First-principles data

| Crystal | Space group | Case | Theory | Result |
|---|---|---|---|---|
| ditantalum nitride | P-31m | vanadium-for-Ta substitution | r2SCAN meta-GGA | atomic magnetic moment of vanadium 0.64 μB; relaxation volume -3.6 Å3; d_min(V-N) 2.08 Å |
| Ni2Al3 | P-3m1 | vacancy-mediated vanadium diffusion, substitutional on the Al site, paired with V_Al | optB86b-vdW on r2SCAN geometries | μ(V) at the transition state 0 μB |